Within HSE06, CsVTeO₆ (C2) (remark: without LO-TO splitting) is found to have a maximum zone-center phonon frequency (no LO-TO splitting) of 1017 1/cm. Within r2SCAN+rVV10, Li₂BaBi₂S₂ (R3̄m) is found to have a theoretical density of 5.21 g/cm3, a decomposition energy (negative if stable) of 171 meV/atom and a cohesive energy of the solid of 3.56 eV per atom. BaZnSb₈ (P4/nmm) (wavelength: 633, thickness: 10) was studied in PBEsol, where its smallest principal plasma frequency ħω_p equals 1.34 eV, its ratio of the two largest principal plasma energies (smaller/larger) equals 1, its R(633 nm) equals 90 %, its −Re(ε)/Im(ε) at a wavelength of 633 nm equals 3.25, its CIE 1976 lightness (L*) equals 94 and its CIELAB a* equals 0.00. Nb₂ReRu (Fm3̄m) was studied in PBEsol, where its logarithmic average phonon frequency ω_log equals 15.1 meV, its London magnetic penetration depth of the defect-free crystal equals 52 nm, its intrinsic coherence length ξ0 equals 26 nm, its superconducting gap variation over the Fermi surface equals 44 % and its λep⟨(ħω)²⟩ equals 299 meV².